DFT results

a hydrogen-like model (on r2SCAN's band mass) gives interstitial Ag in Cu2CdSnSe2S2 (C2) (remark: a hydrogen-like estimate) a defect's donor level, below the conduction-band bottom of 0.01 eV and a defect's deepest level, from the nearer band edge of 0.01 eV.
B3LYP gives cubic GaSi₂₈C₃ (I4̄3m, No. 217) a net moment of 0.0 μB per atom.
r2SCAN predicts that monoclinic CuHgF₅ (C2/m, No. 12) has a density of 6.36 g/cm³, an energy above competing phases of 13 meV/atom and a cohesive energy of 2.88 eV/atom.
r2SCAN+rVV10 predicts that hexagonal Sc₁₀In₃Te₃ (P6̄2m, No. 189) has a bulk modulus of 75 GPa.
r2SCAN+rVV10 predicts that the (100) surface of Sc3AlN (Pm-3m) has a surface energy of 1.7 J/m².
PBEsol predicts that cubic BaIrAgH₆ (F4̄3m, No. 216) has a density of 7.03 g/cm³.
the study of a defect (r2SCAN, against HSE06's band edges) predicts that a vanadium-for-titanium substitution in cubic SrTiO₃ (Pm3̄m, No. 221) has a defect's formation energy in mid-gap, under the growth that favours it of -0.49 eV.
r2SCAN gives tetragonal Y₄GeSe₃ (I4/mmm, No. 139) a shear modulus of 50 GPa and a Young's modulus of 125 GPa.
r2SCAN gives orthorhombic AgZn₂BO₄ (Pmn2₁, No. 31) an energy of formation of -1.6 eV per atom.
r2SCAN gives orthorhombic Nb₅Bi (Cmmm, No. 65) a net moment of 0.0 μB per atom.
r2SCAN gives hexagonal Mo₂GaB (P6₃/mmc, No. 194) a volume of 14 Å³ per atom.
r2SCAN+rVV10 gives orthorhombic Ag₂PbTe₃ (Imm2, No. 44) a net moment of 0.0 μB per atom.
r2SCAN predicts that a (101̄3) slab of hexagonal ZrBeB (P6₃/mmc, No. 194) has a work function of 3.7 eV.
r2SCAN predicts that the (011) surface of NiMn2S4 (Imma) has a work function of 5.9 eV.
r2SCAN+rVV10 predicts that the (2-1-11) surface of Pd7Ag2 (P-31m) has a surface energy of 1.7 J/m².
HSE06 predicts that Gd7CoSc8O16 (R-3m) has an energy of formation of -2.8 eV per atom.
r2SCANh predicts that SrAl2O4 (P21) has a net moment of 0.0 μB per atom.
HSE06 predicts that rhombohedral TlSbTe₂ (R3̄m, No. 166) has a calculated least direct gap of 0.33 eV and a calculated band gap with spin-orbit coupling of 0.00 eV.
the study of adsorption in HSE06 (starting from r2SCAN+rVV10's structures) predicts that the (001) surface of K2AgNbS4 (Fddd) has an adsorption energy of CO by HSE06 of -0.14 eV.
HSE06 (on a learned potential's structures, which DFT didn't relax again where its forces were small, with any size correction from that potential's own relaxations, and in HSE06's lattice) gives trigonal CaMnTeO₆ (P312, No. 149) (ion: O, by: vacancy, directions: 3) (remark: here with no correction for the supercell's size) a migration barrier for O by vacancies in all three directions, by HSE06 of 3.41 eV.
derived from a search for surface states (r2SCAN) predicts that calcite-type GaBO₃ has a share of the crystal's semilocal gap that the face keeps of 80 %.
r2SCAN gives trigonal Li₂ZrN₂ (P3̄m1, No. 164) a net moment of 0.0 μB per atom.
the study of doping limits (r2SCAN+rVV10, against HSE06's band edges) gives zinc-blende CdTe (F-43m) a n-type doping limit below the conduction-band bottom of -0.28 eV and a p-type doping limit above the valence-band top of -0.25 eV.
r2SCAN predicts that orthorhombic Ti₆Ge₅ (Ibam, No. 72) has a mean energy of a set of vacancies of 1.48 eV.